Computed values

formula  space group  case  functional  remark  result
amorphous HfO2 between Ti3AlC(001) electrodes  -  Al atom (bonded to 1 O at 1.85 Å and 6 Ti at 2.73 to 2.85 Å; bonded to the added O; 0.3 Å into the electrode from the electrode's outer plane) at interstitial O (1.2 Å outside the electrode's outer plane) in a stack  PBEsol ΔSCF on r2SCAN geometries  atoms' shifts narrowly missed their lab check; one small model of the interface; includes a wider rearrangement of the stack; the stack's own moments are left out; the frozen core made Al's shifts 12% off in test molecules  Al 2p binding energy shift with respect to the average peak position within the electrode without the defect 0.06 eV; Al 2p core-level shift in the initial-state approximation, relative to the average for atoms inside the electrode in the absence of the defect 0.02 eV; core-hole relaxation part of the Al 2p chemical shift with respect to the average line inside the electrode in the pristine structure 0.04 eV
B3 aluminium arsenide  -  Zn substitutional on Al, charge -1, atom: Al with 4 As at 2.43 to 2.47 Å, 4.0 Å from the defect  HSE06 ΔSCF on r2SCAN geometries  such values missed their lab check, which had only other elements; one k-point can split like atoms by about 0.3 eV  Al 2p BE shift vs. pristine crystal -0.37 eV
baddeleyite-type hafnium dioxide  -  defect pair of a Sr substitutional on Hf and an Al substitutional on Hf, charge -3, atom: Al with 6 O at 1.80 to 2.22 Å, part of the defect  PBEsol ΔSCF on r2SCAN geometries  such values missed their lab check, which had only other elements  Al 2p core-level binding energy shift relative to substitutional Al on the Hf site in charge state -1 -0.71 eV
alpha-aluminium oxide  R-3c  Co interstitial, charge -1, atom: Al with 4 O at 1.77 to 2.02 Å and 1 Co at 2.07 Å, 2.1 Å from the defect  r2SCAN ΔSCF  such values missed their lab check, which had only other elements  Al 2p BE shift vs. pristine crystal -1.97 eV; Al 2p BE shift due to initial-state effects, relative to the perfect lattice -1.42 eV; final-state term of the Al 2p CLS (referenced to the defect-free bulk) -0.55 eV